{"formula": "Ba5In4Te4S7", "sg": "#44", "case": "V_In^{0} center, 4d position, fractional coordinates 0, 0.3, 0.63, In-rich chemical potential", "xc": "r2SCAN+rVV10", "unrelaxed formation energy [eV]": 4.72}